AlAs, slab cut parallel to the (110) plane, slab thickness of about 8 Å by r2SCAN → theoretical minimum vertical band gap 1.980 eV
zinc-blende SnC (F-43m), (110) surface, 7.1 Å film, hydrogen-capped by HSE06@PBE → theoretical minimum vertical band gap 2.979 eV
Zn2Ti3O8 (R-3m), (0001) surface, 14.1 Å film by PBEsol → theoretical minimum vertical band gap 2.419 eV
CsGaS₂-mC16 by PBEsol → theoretical minimum vertical band gap 2.978 eV
(112̄0) O₂RbSc surface (R3̄m, No. 166), d_slab = 4.8 Å by LDA → theoretical minimum vertical band gap 2.087 eV
BiGeInTe₄ (R3m, No. 160), nanosheet, 2 monolayers by HSE06 → theoretical minimum vertical band gap 0.846 eV
(101̄0) 4H-CSi surface, H-terminated 10.7 Å slab by HSE03 → theoretical minimum vertical band gap 3.328 eV; vs experimental value: bulk CSi (cubic, F-43m): smallest direct gap 6.0 eV (300 K)
(1 0 0) tetragonal LaO₄V surface, d_slab = 11.3 Å by HSE06 → theoretical minimum vertical band gap 4.585 eV